Computed values

| formula | symmetry | functional | weighted surface energy of the Wulff shape (slabs relaxed by MLIP only) [J m⁻²] | percentage of total facet area on the dominant form of the equilibrium habit, from slabs relaxed by a machine-learned force field (MLFF) alone [%] | flatness of the equilibrium crystal shape from slabs relaxed only with a machine-learned interatomic potential | elongation ratio of the Wulff construction (ML-potential-relaxed slabs, no DFT relaxation) | sphericity Ψ of the Wulff construction from MLIP-relaxed slabs without DFT relaxation |
|---|---|---|---|---|---|---|---|
| ThAu₂In | Fm3̄m | PET-OMat, on slabs that it relaxed and DFT didn't | 0.954 | 47 | 1 | 1 | 0.96 |